Computed values

interstitial H near the interface of amorphous Al2O3 on SnO(001), distance to interface 1 = 0.4 Å, in a-Al2O3, CN(O) = 1 at q = +1, CN(Sn) = 1 at q = -1; r²SCAN+rVV10 (remark: one site in one model; shallow levels aren't counted); stable charge state q for E_F anywhere in the SnO band gap: 1 e